Calculated properties

compound	space group	case	theory	remark	result
Re3Ni7	C2/m	(11-2) surface	r2SCAN	on (11−2), with the saddle 0.51 eV below the gas	barrier to splitting gaseous H2 in r2SCAN 0 eV
YWO4Br	P-1	-	HSE06	-	computed least direct gap 4.12 eV; computed band gap with spin-orbit coupling 3.82 eV; density 5.46 g/cm³; energy above competing phases 14 meV/atom
LiAlMo2O8	P-1	-	r²SCAN+rVV10, averaged at 300 K	-	mean hole mass 7.91 mₑ
Cu2Mn3O8	C2/m, monoclinic	neutral vacancy on the O sublattice	r2SCAN	-	change of the net moment by a vacancy 0.00 μB